FeO2 [Ima2] was studied in r2SCAN+U, where its K$_0$ equals 13 GPa.

Within HSE, Na$_9$Li$_4$Fe$_3$Zr$_3$Ti$_5$O$_{27}$ [No. 143] is found to have a calculated E$_g$^dir of 3.33 eV.